First-principles data

* MgIn2GeN4 in I-4: HSE theoretical least direct gap 1.98 eV
* monoclinic O3Y2: r²SCAN density 5.45 g/cm³, energy above competing phases 34 meV/atom, cohesive energy 7.19 eV/atom; vs experiment: density 5.43 g/cm³ (monoclinic); O3Y2 (Ia-3): cohesive energy 6.92 eV per atom
* CaGePt (201) in P2_13: r²SCAN work function 3.9 eV
* KMgSb in P4/nmm: r2SCAN+rVV10 density 3.27 g/cm³, energy above competing phases -128 meV/atom, cohesive energy 2.59 eV/atom
* BaO8P2Sr2 in R-3m: AFQMC on cohesion (against r2SCAN) correction by AFQMC to the cohesive energy -0.05 eV per atom
* Nb3SeS3 in P63/m: r²SCAN density 5.24 g/cm³, energy above competing phases 38 meV/atom, cohesive energy 5.58 eV/atom, states at Fermi level 0.44 per eV per atom
* LaP3O9·3H2O in P-6: HSE theoretical band gap 7.5 eV
* Ti2CrRh in P4/mmm, (211) surface: r²SCAN surface energy 2.5 J/m²
* CuLi2O2 in Immm: r2SCAN+U density 3.74 g/cm³, energy above competing phases -48 meV/atom; vs experiment: density 3.68 g/cm³ (single crystal, X-ray diffraction)
* Al2Se3 in Cc: r2SCAN+rVV10 magnetic moment 0.0 μB per atom
* LiPt7 in Fm-3m: r²SCAN density 19.24 g/cm³, energy above competing phases -36 meV/atom, cohesive energy 5.42 eV/atom, states at Fermi level 1.10 per eV per atom
* Ge2La3Ni2 in Pbcm: GGA-PBEsol formation energy -0.7 eV per atom
* LiSSb in P4/nmm: r2SCAN+rVV10 magnetic moment 0.0 μB per atom
* AlCdSSb in R3m: r2SCAN+rVV10 volume 27 Å³ per atom
* O6SnTi2 in P-31m: r2SCAN+U formation energy -2.8 eV per atom
* B3 MgS: r2SCAN+rVV10 bulk modulus 61 GPa; vs experiment: MgS (Fm-3m): bulk modulus 78.9 GPa